[r2SCAN] low-density a-InGaZnO4 model with ρ = 4.75 g·cm⁻³, Zn atom (bonded to 4 O; 2.57 Å from the defect) at an O vacancy holding two H (charge +2; as one H on metal and a hydroxyl; the missing O was bonded to 1 In and 3 Zn; nearest metals Zn at 1.9 Å, In at 1.9 Å, Zn at 2.0 Å, Zn at 3.1 Å and Zn at 3.2 Å) (remark: such values missed their lab check; a learned potential made the glass): quadrupole coupling C_Q of ⁶⁷Zn = 20.6 MHz, field-gradient asymmetry η = 0.47
[r2SCAN] amorphous indium gallium zinc oxide with an atomic ratio of In:Ga:Zn = 4:1:1, Zn atom (neighbours O at 1.92, 1.98 and 2.06 Å; H at 1.74 Å; nearest metal Zn at 2.74 Å; 1.74 Å from the defect) at interstitial H (charge -1; as H on metal; nearest metals Zn at 1.7 Å, In at 2.3 Å, In at 2.4 Å, In at 2.5 Å and In at 3.0 Å) (remark: such values missed their lab check; a learned potential made the glass; usually not the lowest form at this charge; includes a lasting rearrangement of the glass; the sign means little, as η is near 1): quadrupole coupling C_Q of ⁶⁷Zn = 23.6 MHz, field-gradient asymmetry η = 0.89
[r2SCAN] a-In-Zn-O (cation ratio In:Zn = 1:3), Zn atom (bonded to 4 O; 3.44 Å from the defect) at interstitial H (charge +1; as a hydroxyl; nearest metals Zn at 2.5 Å, Zn at 2.5 Å, Zn at 2.5 Å, Zn at 2.6 Å and Zn at 2.7 Å) (remark: such values missed their lab check; a learned potential made the glass): quadrupole coupling C_Q of ⁶⁷Zn = 24.0 MHz, field-gradient asymmetry η = 0.40
[r2SCAN] a-Ga-Zn-O (cation ratio Ga:Zn = 5:1), Zn atom (bonded to 4 O; to 5 O without the defect; 2.29 Å from the defect) at an O vacancy holding two H (charge 0; as two H on metals; the missing O was bonded to 2 Ga and 2 Zn; nearest metals Zn at 1.8 Å, Ga at 2.0 Å, Ga at 2.1 Å, Zn at 2.3 Å and Ga at 3.3 Å) (remark: such values missed their lab check; a learned potential made the glass): quadrupole coupling C_Q of ⁶⁷Zn = -19.5 MHz, field-gradient asymmetry η = 0.48
[r2SCAN] amorphous indium gallium zinc oxide with an atomic ratio of In:Ga:Zn = 1:3:2, Zn atom (neighbours O at 1.92, 1.95, 1.98 and 2.01 Å; nearest metal Ga at 3.01 Å; 3.26 Å from the defect) at an O vacancy (charge +2; the missing O was bonded to 1 In, 1 Ga and 1 Zn; nearest metals Zn at 2.4 Å, In at 2.5 Å, Ga at 2.8 Å, Zn at 3.1 Å and Zn at 3.3 Å) (remark: such values missed their lab check; a learned potential made the glass): quadrupole coupling C_Q of ⁶⁷Zn = 16.4 MHz, field-gradient asymmetry η = 0.85
[HSE06 on r2SCAN geometries] amorphous In-Ga-Zn oxide (In:Ga:Zn = 5:1:6), Zn atom (bonded to 4 O; 3.85 Å from the defect) at an O vacancy (charge 0; the missing O was bonded to 2 In and 2 Zn; nearest metals In at 1.6 Å, Zn at 1.8 Å, Zn at 2.1 Å, In at 2.3 Å and Ga at 3.7 Å) (remark: such values missed their lab check; a learned potential made the glass; the sign means little, as η is near 1): quadrupole coupling C_Q of ⁶⁷Zn = -20.4 MHz
[r2SCAN] a-In-Zn-O (cation ratio In:Zn = 2:1), Zn atom (bonded to 4 O at 1.95 to 2.05 Å) (the lower in coupling of 2 such), pristine, quenched model 1 (remark: such values missed their lab check; a learned potential made the glass): quadrupole coupling C_Q of ⁶⁷Zn = 17.0 MHz, field-gradient asymmetry η = 0.77
[HSE06 on r2SCAN geometries] amorphous indium gallium zinc oxide with an atomic ratio of In:Ga:Zn = 1:3:6, Zn atom (bonded to 4 O; 3.27 Å from the defect) at interstitial H (charge +1; as a hydroxyl; nearest metals Zn at 2.5 Å, Zn at 2.7 Å, In at 2.7 Å, Zn at 2.7 Å and Ga at 2.8 Å) (remark: such values missed their lab check; a learned potential made the glass; includes a lasting rearrangement of the glass): quadrupole coupling C_Q of ⁶⁷Zn = -17.9 MHz